With DFT (r2SCAN), we obtain for LiCu₂ (I4/mmm) a r2SCAN square-wire resistivity ρ (w = 8 nm, T = 300 K) of 12.2 uOhm cm.

With DFT (r2SCAN), we obtain for Th3IrGa2Al3 (P-62m) a r2SCAN square-wire resistivity ρ (w = 8 nm, T = 300 K) of 51.3 uOhm cm.

Calculations on Li₂PtAl (F4̄3m) with DFT (r2SCAN) yield a r2SCAN square-wire resistivity ρ (w = 8 nm, T = 300 K) of 20.1 uOhm cm.

With DFT (r2SCAN), we obtain for Th₂InH₄ (I4/mcm) a r2SCAN square-wire resistivity ρ (w = 8 nm, T = 300 K) of 34.0 uOhm cm.

Calculations on PdPtCuGa (P4/nmm) with DFT (r2SCAN) yield a r2SCAN square-wire resistivity ρ (w = 8 nm, T = 300 K) of 18.6 uOhm cm.

Calculations on rock salt lanthanum monosulfide with DFT (r2SCAN) yield a r2SCAN square-wire resistivity ρ (w = 8 nm, T = 300 K) of 29.2 uOhm cm.

Calculations on LuHgIn2 (P4/mmm) with DFT (r2SCAN) yield a r2SCAN square-wire resistivity ρ (w = 8 nm, T = 300 K) of 27.4 uOhm cm.

Calculations on ThIrC (P4₂/mmc) with DFT (r2SCAN) yield a r2SCAN square-wire resistivity ρ (w = 8 nm, T = 300 K) of 20.4 uOhm cm.

Calculations on Li₃Pt₂H₃ (I4/mmm) with DFT (r2SCAN) yield a r2SCAN square-wire resistivity ρ (w = 8 nm, T = 300 K) of 18.2 uOhm cm.

With DFT (r2SCAN), we obtain for TaTc (Pm-3m) a r2SCAN square-wire resistivity ρ (w = 8 nm, T = 300 K) of 21.1 uOhm cm.

With DFT (r2SCAN), we obtain for ZrTaNi₆ (P6̄m2) a r2SCAN square-wire resistivity ρ (w = 8 nm, T = 300 K) of 28.3 uOhm cm.

With DFT (r2SCAN), we obtain for B2 LuRh a r2SCAN square-wire resistivity ρ (w = 8 nm, T = 300 K) of 16.6 uOhm cm.

With DFT (r2SCAN), we obtain for BaTlSn₄ (P6/mmm) a r2SCAN square-wire resistivity ρ (w = 8 nm, T = 300 K) of 37.3 uOhm cm.

With DFT (r2SCAN), we obtain for RbReO₃ (Pm3̄m) a r2SCAN square-wire resistivity ρ (w = 8 nm, T = 300 K) of 14.4 uOhm cm.

With DFT (r2SCAN), we obtain for LaNi (Cmcm) a r2SCAN square-wire resistivity ρ (w = 8 nm, T = 300 K) of 38.8 uOhm cm.

With DFT (r2SCAN), we obtain for Ru2GaAl2 (I4mm) a r2SCAN square-wire resistivity ρ (w = 8 nm, T = 300 K) of 18.2 uOhm cm.

Calculations on WAl₅ (R3̄c) with DFT (r2SCAN) yield a r2SCAN square-wire resistivity ρ (w = 8 nm, T = 300 K) of 45.0 uOhm cm.

With DFT (r2SCAN), we obtain for YOs2Si2 (I4/mmm) a r2SCAN square-wire resistivity ρ (w = 8 nm, T = 300 K) of 23.4 uOhm cm.

Calculations on CsCl-type ScIr with DFT (r2SCAN) yield a r2SCAN square-wire resistivity ρ (w = 8 nm, T = 300 K) of 26.9 uOhm cm.

Calculations on Sc₃Be₈P₈ (P3̄m1) with DFT (r2SCAN) yield a r2SCAN square-wire resistivity ρ (w = 8 nm, T = 300 K) of 43.0 uOhm cm.

With DFT (r2SCAN), we obtain for ordered Hf₀.₅Ti₀.₅Ru (P4/mmm) a r2SCAN square-wire resistivity ρ (w = 8 nm, T = 300 K) of 30.3 uOhm cm.

Calculations on CaCu₂Al₂ (I4/mmm) with DFT (r2SCAN) yield a r2SCAN square-wire resistivity ρ (w = 8 nm, T = 300 K) of 17.1 uOhm cm.

Calculations on Sr₂Hg (I4/mmm) with DFT (r2SCAN) yield a r2SCAN square-wire resistivity ρ (w = 8 nm, T = 300 K) of 31.6 uOhm cm.

With DFT (r2SCAN), we obtain for Li₂CuP₂ (I4̄m2) a r2SCAN square-wire resistivity ρ (w = 8 nm, T = 300 K) of 28.8 uOhm cm and a phonon-limited resistivity–density product at 300 K of 40.1 μΩ cm g/cm³.